Calculations on the indium 3d5/2 core state in monoclinic ordered In0.25Ga0.75N (Cm) with HSE06 yield a binding energy relative to the valence band maximum of 440.02 eV.